Calculated properties

crystal & symmetry & system & functional & remark & result \\
\hline
Mg3H4O5 & P-3m1 & +2% uniaxial strain along [1-100], other dimensions held & SevenNet-l3i5+D3(BJ) (machine-learned potential) & - & energy relative to the unstrained cell 1.812 meV/atom; uniaxial stress, positive in tension 3.468 GPa \\
Al$_3$InO$_6$ & Cm & (010) plane strained biaxially by +0.8% & MACE-MPA-0 (machine-learned potential) & - & energy relative to the unstrained cell 1.433 meV/atom; mean in-plane stress, positive in tension 2.616 GPa \\
CdMgO$_8$Si$_2$Zn$_2$ & C2 & (010) plane strained biaxially by -1% & MACE-MPA-0 (machine-learned potential) & - & energy relative to the unstrained cell 0.713 meV/atom; mean in-plane stress, positive in tension -0.929 GPa \\
CrNaSe$_2$ & R-3m & uniaxial strain ∥ [1-100]: +1.5%, transverse dimensions constant & MACE-MPA-0 (machine-learned potential) & - & energy relative to the unstrained cell 1.442 meV/atom; uniaxial stress, positive in tension 1.426 GPa \\
AlInN$_5$Sc$_3$ & R3m & (0001) plane strained biaxially by +2.4% & DFT-LDA & - & energy relative to the unstrained cell 18.45 meV/atom; mean in-plane stress, positive in tension 11.43 GPa \\
Ag$_5$NiSn$_2$ & Pm & (100) plane strained biaxially by +1% & SevenNet-0 (machine-learned potential) & - & energy relative to the unstrained cell 0.560 meV/atom; mean in-plane stress, positive in tension 0.470 GPa \\
Na2MgSe2 & Ibam & +2.4% uniaxial strain along [001] & PET-OMat-S (machine-learned potential) & - & energy relative to the unstrained cell 1.119 meV/atom; uniaxial stress, positive in tension 0.574 GPa \\
wurtzite cadmium(II) sulfide & - & (0001) biaxial strain, ε$_∥$ = +2.4%, ε$_⊥$ = 0 & Stillinger-Weber (force field) & - & energy relative to the unstrained cell 13.16 meV/atom; mean in-plane stress, positive in tension 3.388 GPa \\
BiIO$_2$Sr & Cmcm & (010) biaxial strain, ε$_∥$ = +1%, ε$_⊥$ = 0 & DFT (PBEsol) & - & energy relative to the unstrained cell 1.648 meV/atom; mean in-plane stress, positive in tension 1.328 GPa \\
ClCsO$_3$ & R3m & (11-20) biaxial strain, ε$_∥$ = +1.5%, ε$_⊥$ = 0 & PBE+D3(BJ) & - & energy relative to the unstrained cell 1.009 meV/atom; mean in-plane stress, positive in tension 0.501 GPa \\
C40 CrSi2 & P6222 & +3% uniaxial strain along [0001] & SevenNet-0 (machine-learned potential) & - & energy relative to the unstrained cell 5.536 meV/atom; uniaxial stress, positive in tension 4.846 GPa \\
CdZn9 & Amm2 & +0.75% biaxial strain in the (001) plane & r2SCAN meta-GGA & doubtful & energy relative to the unstrained cell 0.638 meV/atom \\
Al$_2$GaIn$_3$Se$_6$ & - & atomically thin sheet, +2.25% uniaxial strain along the shortest lattice vector & CHGNet 0.3.0 (machine-learned potential) & - & energy relative to the unstrained cell 0.970 meV/atom; uniaxial stress, positive in tension 0.459 N/m \\
V2CO & R-3m & +1% biaxial strain in the (0001) plane & MACE-MPA-0 (machine-learned potential) & - & energy relative to the unstrained cell 1.959 meV/atom; mean in-plane stress, positive in tension 2.871 GPa \\
Fe$_9$Pd$_2$Pt & P4/mmm & (001) plane strained biaxially by -0.5% & MACE-MPA-0 (machine-learned potential) & - & energy relative to the unstrained cell 0.132 meV/atom; mean in-plane stress, positive in tension -0.344 GPa \\
WMoN2 & Pmc21 & -1.6% biaxial strain in the (010) plane & DFT (PBEsol) & doubtful & energy relative to the unstrained cell 12.20 meV/atom \\
Si3Ge2Sn & Imm2 & +2.4% biaxial strain in the (001) plane & r2SCAN meta-GGA & - & energy relative to the unstrained cell 11.04 meV/atom; mean in-plane stress, positive in tension 3.151 GPa \\
tetragonal lead titanium oxide & P4mm & uniaxial strain ε = +1.2% along [100] & PET-OMat-S (machine-learned potential) & - & energy relative to the unstrained cell 0.727 meV/atom; uniaxial stress, positive in tension 1.463 GPa \\
Ir2GeSi2 & I4/mmm & +1.5% biaxial strain in the (001) plane & PET-OMat-S (machine-learned potential) & - & energy relative to the unstrained cell 5.636 meV/atom; mean in-plane stress, positive in tension 3.476 GPa \\
VS2 & - & sheet, +3% uniaxial strain in its plane, at right angles to a shortest lattice vector & revPBE & doubtful & energy relative to the unstrained cell 6.840 meV/atom \\
paraelectric LN & - & (0001) plane strained biaxially by -1% & PET-MAD-S 1.6 (machine-learned potential) & - & energy relative to the unstrained cell 1.858 meV/atom; mean in-plane stress, positive in tension -2.862 GPa \\
Ruddlesden–Popper O$_{10}$Sr$_4$V$_3$ & - & (001) plane strained biaxially by +0.5% & SevenNet-l3i5 (machine-learned potential) & - & energy relative to the unstrained cell 0.310 meV/atom; mean in-plane stress, positive in tension 0.782 GPa \\
1T-tin(IV) selenide & P-3m1 & (0001) plane strained biaxially by +2% & DFT-LDA & - & energy relative to the unstrained cell 6.541 meV/atom; mean in-plane stress, positive in tension 2.014 GPa \\
MoTe$_4$W & P-6m2 & (0001) plane strained biaxially by +0.5% & rev-vdW-DF2 & - & energy relative to the unstrained cell 0.549 meV/atom; mean in-plane stress, positive in tension 0.746 GPa \\
Hf2TiS3Se3 & - & sheet, +2% biaxial strain in its plane & DFT (PBE) & - & energy relative to the unstrained cell 7.762 meV/atom; mean in-plane stress, positive in tension 1.638 N/m \\
O$_9$Pb$_3$SnTi$_2$ & P4mm & (001) plane strained biaxially by -0.5% & DFT (PBEsol) & - & energy relative to the unstrained cell 0.118 meV/atom; mean in-plane stress, positive in tension -0.432 GPa \\
24R-SiC & R3m & +2.4% biaxial strain in the (10-10) plane, other dimensions held & DFT (PBE) & - & energy relative to the unstrained cell 19.92 meV/atom; mean in-plane stress, positive in tension 12.13 GPa \\
MoO$_{12}$W$_3$ & P4/mmm & uniaxial strain ε = -1% along [100] & PET-MAD-S 1.6 (machine-learned potential) & - & energy relative to the unstrained cell 2.419 meV/atom; uniaxial stress, positive in tension -5.860 GPa \\
Al$_2$AsP & R3m & uniaxial strain ε = -1% along [1-100] & PBE+D4 & - & energy relative to the unstrained cell 0.799 meV/atom; uniaxial stress, positive in tension -1.189 GPa \\
Al$_2$LiRh & Fm-3m & (001) plane strained biaxially by +2% & PET-OMat-S (machine-learned potential) & - & energy relative to the unstrained cell 3.401 meV/atom; mean in-plane stress, positive in tension 2.115 GPa \\
Ge$_4$SiSn$_3$ & P3m1 & (11-20) plane strained biaxially by -1% & GFN1-xTB (tight binding) & - & energy relative to the unstrained cell 1.062 meV/atom; mean in-plane stress, positive in tension -0.697 GPa \\
S$_2$Se$_2$SnZr & - & atomically thin sheet, -2% uniaxial strain along the shortest lattice vector & DFT (PBEsol) & doubtful & energy relative to the unstrained cell 3.724 meV/atom \\